Ru(0001) slab with an ordered (2×2) overlayer of O adatoms in threefold hcp positions (¼ monolayer), surface Ru atom (bonded to 9 Ru, and to C of the adsorbate; 1.2 Å below the adsorbate-free surface's top heavy atom) beside intact adsorbed (2,4-dimethylpentadienyl)(ethylcyclopentadienyl)ruthenium, θ = 0.99 nm⁻²; RPBE ΔSCF on r2SCAN+rVV10 geometries (remark: its lab check passed, but had no case like this); binding energy of the Ru 3d5/2 photoemission line (zero at the Fermi level, calibrated using one measured line): 279.62 eV; binding energy offset of the ruthenium 3d5/2 photoemission peak from the substrate's own peak: -0.38 eV